{"compound": "aqueous [Ca(C2HO4)(H2O)6]⁺", "system": "dodecahedral, singlet, ligand bound by 2 carboxyl O, protonated at carboxyl O; ligand, in any protonation state: oxalate", "method": "B3LYP-D4/C-PCM with 12 explicit outer waters", "average distance from calcium to the coordinated carboxyl oxygen [Å]": 2.524, "Ca–water bond distance (avg.) [Å]": 2.498, "number of H-bonds donated by the solute to the outer waters": 12, "number of HOH···solute hydrogen bonds from the outer waters": 5}
{"compound": "(Bi, Li) co-doped BaTiO3 perovskite (1 Bi and 1 Li on Ba sites per 8 f.u.)", "system": "lowest arrangement found, stress-free, space group P4mm, pseudocubic axes a ≤ b ≤ c", "method": "PBEsol on r2SCAN+rVV10 geometries", "remark": "this method missed its lab check", "electronic dielectric constant along a": 6.11, "clamped-ion permittivity along the b axis": 6.11, "ε^∞_cc": 5.34}
{"compound": "diffusion of Sc along the Σ11 (113)[1-10] symmetric tilt GB in fcc Rh", "method": "RPBE", "remark": "the same calculation in r2SCAN missed its lab check", "activation energy for diffusion along [1-10] (including any defect formation energy) [eV]": 2.24, "activation energy for diffusion along [33-2] (including any defect formation energy) [eV]": 2.89, "activation energy difference relative to bulk diffusion, along the easiest direction [eV]": -1.00, "ΔQ + E_seg for the direction of lowest activation energy, with ΔQ = Qgb − Q_bulk [eV]": -1.24}
{"compound": "CNTi2", "space_group": "I41/amd", "system": "Ti-vacancy-assisted migration of Ti-site In, an ordered alloy", "method": "r²SCAN", "Bader charge of In in the lowest-energy configuration [e]": 1.54, "magnetic moment of In in the lowest-energy state [μ_B]": 0, "defect relaxation volume in the ground state [Å³]": 5.1, "d_min(In-C) in the lowest-energy configuration [Å]": 2.18, "d_min(In-N) in the lowest-energy configuration [Å]": 2.18}
{"compound": "antipolar Pbca-HfO2 with 6.25% of the host cations replaced by neodymium and 1.56% of the oxygen sites left vacant to compensate", "system": "clamped to the polar phase's (111) plane at -2% biaxial strain, in its own lowest orientation, one quasi-random Hf30Nd2O63 cell", "method": "r2SCAN+rVV10", "remark": "not checked against measurements", "shortest axis of the pseudocubic unit cell [Å]": 4.979, "intermediate pseudocubic lattice parameter [Å]": 5.044, "length of the longest pseudocubic cell edge [Å]": 5.210}
{"compound": "O vacancy capturing one H in amorphous Sn-Zn-O (Sn:Zn = 2:1)", "system": "charge +1, with H bonded to Sn at 1.76 Å, Sn at 2.31 Å, and 2.55 Å from the nearest O", "method": "r²SCAN", "remark": "a learned potential made the glass; this method's wavenumbers just missed their lab check", "highest harmonic vibrational frequency of H [cm^-1]": 1622, "Bader net charge on hydrogen [e]": -0.40}
{"compound": "rutile GeO2", "space_group": "P42/mnm", "system": "Hg on Ge's site, charge 0, spin 1, about D2h symmetry, nucleus: O with 2 Ge at 1.84 Å and 1 Hg at 2.06 Å, 2.06 Å from the atom with the most spin, mean of 2 alike", "method": "r2SCAN on HSE06 geometries", "electric quadrupole interaction constant eQV_zz/h of O-17 [MHz]": 8.98, "Voronoi spin population of the atom [electrons]": 0.181}
{"compound": "NiCl2(10-14) surface", "system": "reaction Ni(NH2)2* → Ni vacancy + Ni(NH2)2(g) at a top Ni atom (originally bonded to 5 Cl), 1.44 nm² cell", "method": "rev-vdW-DF2//r2SCAN+rVV10", "remark": "not checked against measurements; another spin state is close in energy; its electronic state is in doubt", "energy cost of releasing the etch product from the surface into the gas phase [eV]": 3.00}
{"compound": "β-silicon nitride", "system": "complex of a Ge-on-Si substitution and a Hf-on-Si substitution, net spin 0 μB at charge 0 and 1 μB at charge -1", "method": "HSE06 + one-dimensional multiphonon theory", "remark": "one charge is never the lowest (negative U); the pair isn't bound at some charges; such values missed their lab check badly, and real capture can be far faster", "direct multiphonon electron capture cross-section at 300 K, charge state 0 [cm²]": 3.1e-14, "direct multiphonon electron capture cross-section at 150 K, charge state 0 [cm²]": 4.1e-14, "direct multiphonon electron capture cross-section at 450 K, charge state 0 [cm²]": 2.7e-14, "direct multiphonon electron capture coefficient at 300 K for the defect in charge state 0 [cm³/s]": 4.3e-07, "Eσ for electron capture near 300 K, initial charge state q = 0 [eV]": -0.01}
{"compound": "clean rutile SnO2(110) slab", "system": "ordered monolayer of the amine C8H19N (R-NH2 → RNH2*, R = octyl), 2.33 molecules per nm², 1 per cell", "method": "BEEF-vdW on rev-vdW-DF2 geometries", "remark": "not checked against measurements; sensitive to the slab's thickness", "ΔE_rxn per molecule (vs uncoated surface + gas, negative if favourable) [eV]": -2.03}
{"compound": "α-aluminum oxide", "system": "Hf-on-Al substitution, charge -1", "method": "HSE06 (partly with r2SCAN force constants) + T-matrix", "remark": "not checked against measurements; the defect's scattering is probably a little low; a charged defect's resonance can depend on the cell's size", "lowest phonon resonance frequency (sharp or broad resonance) in the scattering phase shifts [THz]": 3.5}
{"compound": "amorphous-phase GeS2", "system": "one HCl molecule, at one cell's bottleneck, centred 2.56 Å from the nearest atom of the undisturbed glass, closest contact H to S 1.97 Å, at the transition state", "method": "r2SCAN+rVV10", "remark": "a learned potential made the glass; for the intact gas, which may also react with the glass", "net AIM charge on the molecule [e]": -0.06, "bond distance within the molecule [Å]": 1.325, "max. glass-atom displacement [Å]": 0.68, "distortion energy of the glass matrix [eV]": 0.44}
{"compound": "p(2×2) asymmetric-dimer phase of bare Si(100)", "system": "band of the torsion of CH3 bonded to N (mixed with the motion of the slab's own bonds; 3 modes per cell) at the reacting site after the step HfCp(NMe2)3 → Hf(C5H5)(NMe2)2* + NMe2*, 1.2 nm² cell", "method": "r2SCAN+rVV10", "remark": "the product may have lower forms; less sure, as it couples to atoms that were held", "lower end of the band's harmonic frequency range [cm^-1]": 348, "harmonic frequency ω of the band's highest-frequency mode [cm^-1]": 364}
{"compound": "added Ta atom in a-Si2N2O", "system": "charge +3, Fermi level at mid-gap, mean over cells' lowest sites", "method": "DD-PBE0 on r2SCAN geometries", "remark": "not checked against measurements; a learned potential made the glass; the guest binds to a flaw of the glass in some cells", "formation energy with μ_Ta set to the energy of an isolated Ta atom [eV]": -3.26}
{"compound": "reaction Hf(CH3)2Cp2* + H* → Hf(CH3)2(Cp)* + CpH* on Si-terminated HfSi(210) (axes b < c < a)", "method": "harmonic transition-state theory on RPBE//rev-vdW-DF2", "remark": "only an estimate, as no saddle converged", "log10 of the forward rate constant in s⁻¹ at 200 °C, per site at unit coverages": -5.2, "log10 of the forward rate constant in s⁻¹ at 300 °C, per site at unit coverages": -2.1, "log10 of the forward rate constant in s⁻¹ at 400 °C, per site at unit coverages": 0.1, "base-10 logarithm of the per-site reverse rate constant in s⁻¹ at 300 °C and unit coverages": 2.1}
{"compound": "PtCl2(CO)2 + SiHCl3 → Pt(SiCl3)Cl(CO)2 + HCl (silylation, gas phase)", "method": "r2SCAN-D4//ωB97X-D3(BJ)", "remark": "not checked against measurements; a lower saddle may exist", "ΔHTS (298 K, singlet, step 2 of 2, vs. separated reactants) [kJ/mol]": 85.8}
{"compound": "TiSi (titanium monosilicide)", "space_group": "Pnma", "system": "Cr-on-Si substitution, rich limits set by the pure elements or spontaneous vacancies, ignoring other compounds", "method": "RPBE on r2SCAN geometries", "remark": "not checked against measurements", "solution energy of Cr under Ti-rich conditions, relative to bulk Cr [eV]": 0.83, "solution energy of Cr under Si-rich conditions, relative to bulk Cr [eV]": 2.31}
{"compound": "AlN(10-10) with adsorbed OH (one per top Al) and H (one per top N)", "system": "reaction O-H* + SiH3(NiPr2) → O-SiH3* + HNiPr2 (first ligand exchange), 0.93 nm² cell", "method": "RPBE//r2SCAN+rVV10", "remark": "r2SCAN+rVV10 missed its lab check on barriers; the saddle may be that of another motion", "forward barrier, highest climb from a minimum to a saddle point [eV]": 0.73, "ΔETS with reactants at infinite separation as reference [eV]": 1.19, "backward barrier, largest climb from a minimum to a saddle [eV]": 1.40, "Ea,overall incl. desorption (largest energy increase from any state to a later one) [eV]": 1.19}
{"compound": "the gas-phase abstraction Ru(cymene)(chd) + OH → Ru(cyclo[C(C(CH3)2)CHCHC(CH3)CHCH])(chd) + H2O", "system": "chd: 1,3-cyclohexadiene, cymene: p-cymene", "method": "ωB97X-D3(BJ)", "change in entropy from reactants to products at 298 K and 1 bar [J/(mol K)]": 18.2}
{"compound": "CoSi", "space_group": "P213", "system": "free-standing 1.77 nm thick (111) film, 28 atomic layers, unlike faces with the top one Co-terminated and cut 0.71 Å above the next Si layer, 300 K, current along [1-21]", "method": "RPBE on rescaled r2SCAN geometries", "remark": "not checked against measurements; functionals differ widely on its moments", "width-normalized ballistic conductance [G₀/nm]": 2.97, "ballistic conductance per unit area [×10¹⁵ S/m²]": 0.128, "bulk-normalized ballistic conductance per area": 1.68, "σ/σ_bulk (same constant τ)": 1.23, "majority-spin ballistic conductance fraction G_maj/(G_maj + G_min) [%]": 33}
{"compound": "borophosphosilicate glass with three B and two P to 14 Si (modelled as Si28B6P4O75)", "system": "reaction Si-O + CH3OH → Si-OCH3 + H-O of one molecule with one Si-O bond, at one 1.6 Å bond picked as typical, with the attacked Si bonded to 4 O, and the leaving O to 2 Si at an angle of 138° to the bond", "method": "PBE0-D3(BJ) on r2SCAN+rVV10 geometries", "remark": "barely checked against measurements; the glass is a bond-switching model; probably about 0.2 eV too low, to judge by coupled cluster on molecules; a higher saddle may lie on the way", "energy of the transition state with respect to the separated reactants (free molecule and glass) [eV]": 1.86, "activation energy relative to the molecule's lowest-energy state next to the bond [eV]": 1.62}
{"compound": "baddeleyite-type hafnia", "system": "complex of a Ta-on-Hf substitution and an Y-on-Hf substitution, charge +1, spin 1/2, about C1 symmetry, nucleus: Hf with 7 O at 2.03 to 2.29 Å, 2.14 Å from the atom with the most spin", "method": "PBEsol on HSE06 geometries", "Voronoi spin population of the atom [electrons]": -0.010}
{"compound": "gas-phase ligand exchange Ru(Me-amd)2(CO)2 + SiH2I2 → Ru(Me-amd)I(CO)2 + SiH2IN(C(CH3)(NCH3))(CH3)", "system": "Me-amd: N,N'-dimethylacetamidinate", "method": "transition-state theory with Eckart tunneling on r2SCAN-D4//ωB97X-D3(BJ)", "remark": "not checked against measurements; overstated, as the saddle lies below the reactants", "log₁₀[k∞(100 °C)/(cm³ molec⁻¹ s⁻¹)]": -18.4, "log₁₀[k∞(200 °C)/(cm³ molec⁻¹ s⁻¹)]": -18.1, "log₁₀[k∞(300 °C)/(cm³ molec⁻¹ s⁻¹)]": -17.9, "log₁₀[k∞(400 °C)/(cm³ molec⁻¹ s⁻¹)]": -17.8}
{"compound": "α-cristobalite SiO2(101) with 4.9 OCH3 per nm²", "system": "N atom (in NH2; bonded to 2 H, and to C of the surface; accepting an H bond from O, donating an H bond to O) of reacted NH3 (split into CH5N (with CH3 from the slab, with no bond to the surface) and H (on O)), coverage 0.61 per nm²", "method": "r2SCAN+rVV10", "remark": "other products may be lower", "smallest bonded N–H distance [Å]": 1.01, "d_max(N–H) [Å]": 1.02, "interatomic distance of the N-C bond (adsorbate to substrate) [Å]": 1.47, "accepted H-bond length (H···acceptor, O donor) [Å]": 1.61, "length of the hydrogen bond donated to oxygen, measured between H and the acceptor [Å]": 2.22, "height above the topmost non-hydrogen atom of the adsorbate-free surface [Å]": 0.3}
{"compound": "4H-SiC(0001) surface with each topmost Si atom terminated by one OH group", "system": "band of the Si-O stretch of O bonded to Hf and Si (mixed with the Si-O stretch of OH bonded to Si; one mode per cell) at the reacting site after the step O-H* + HfCl4 → O-HfCl3* + HCl, 1.0 nm² cell", "method": "GGA-PBEsol", "remark": "an idealized termination; the product may have lower forms", "harmonic frequency ω [cm^-1]": 966}
{"compound": "a-In–Ga–Zn–O with cation ratio In:Ga:Zn = 2:1:3", "system": "O atom (neighbours Zn at 1.89 Å (which has 4 O), Ga at 2.10 Å (5 O), In at 2.19 Å (5 O), In at 2.37 Å (6 O), Zn at 2.50 Å (5 O)), defect-free, quenched sample 5, 1 eV broadening, energy scale calibrated to ZnO's measured peak", "method": "LAK with a full core hole on r2SCAN geometries", "remark": "not checked against measurements; a learned potential made the glass", "O K-edge absorption cross section at the 1st of 2 peaks [Mb]": 1.02, "σ_abs at O K-edge peak 2 of 2 [Mb]": 0.73}
{"compound": "amorphous GaZnO_x (Ga/Zn = 1/5)", "system": "O atom (neighbours Zn at 1.88 Å (which has 3 O), Ga at 1.94 Å (4 O), Zn at 2.13 Å (5 O), Zn at 2.15 Å (4 O); 2.12 Å from the defect) at an O vacancy (charge +2; the missing O was bonded to 4 Zn; nearest metals Zn at 1.9 Å, Zn at 2.0 Å, Zn at 2.3 Å, Zn at 2.4 Å and Ga at 2.9 Å), 1 eV broadening, energy scale calibrated to ZnO's measured peak", "method": "LAK with a full core hole on r2SCAN geometries", "remark": "such values missed their lab check; a learned potential made the glass", "O K-edge absorption onset at a cross section of 0.25 Mb [eV]": 532.02, "center of gravity of the O K-edge absorption from 528 to 548 eV [eV]": 538.39, "oxygen K-edge absorption peak energy (1st of 2 peaks) [eV]": 535.4, "O K-edge photoabsorption peak location (no. 2 of 2) [eV]": 542.2}
{"compound": "CaF2 (calcium fluoride)", "space_group": "Fm-3m", "system": "Pt at an interstitial site", "method": "DD-RSH-CAM", "remark": "a lower state may be missing; the guest may have taken a host atom's site; a further charge may be stable; the carriers may be the host's own; a charge may not be stable; this method missed its lab check", "most positive stable charge state [e]": 4}
{"compound": "isolated slab with 6 metal-atom layers built from bulk P21/c Hf0.5Zr0.5O2 in the (001) orientation", "system": "Hf and Zr in alternate planes, 2×1 cell, bare, doped with 1 N for O and 1 F for O per 53 Å² cell, dopants in the outermost cation layer at the face with the lower vacuum level before doping", "method": "LDA on r2SCAN+rVV10 geometries", "remark": "not checked against measurements", "N doping energy relative to HF and NH3 as reactants and H2O as product [eV per N]": 0.876, "Δ(ΔE_vac) on doping (higher minus lower vacuum-level face of the undoped film) [eV]": 0.11}
{"compound": "In2O3 with an amorphous structure", "system": "O atom (bonded to 4 In; 3.79 Å from the defect) at interstitial H (charge -1; as H on metal; nearest metals In at 2.1 Å, In at 2.2 Å, In at 2.4 Å, In at 2.5 Å and In at 3.2 Å)", "method": "HSE06 on r2SCAN geometries", "remark": "such values missed their lab check; a learned potential made the glass; usually not the lowest form at this charge; includes a lasting rearrangement of the glass", "¹⁷O quadrupolar coupling constant C_Q [MHz]": -2.68}
{"compound": "CuAu-I ordered As2GaIn", "system": "complex of a Te-on-As substitution and a Ga vacancy, In and Ga in alternate (001) planes (the real alloy is mostly random), charge -2, atom: As with 1 Ga at 2.43 Å and 2 In at 2.60 Å, 2.2 Å from the defect", "method": "HSE06 ΔSCF on r2SCAN geometries", "remark": "such values missed their lab check; one k-point can split like atoms by about 0.3 eV", "As 3d BE shift vs. pristine crystal [eV]": -1.01}
{"compound": "reaction AlH3(N(CH3)3)* → AlH2(N(CH3)3)* + H* on Mo(110) precovered with 2.3 (Cp) per nm²", "system": "1.75 nm² cell", "method": "rev-vdW-DF2", "remark": "this method missed its lab check on clean surfaces' barriers", "ETS − E(gas-phase reactant) [eV]": -3.15}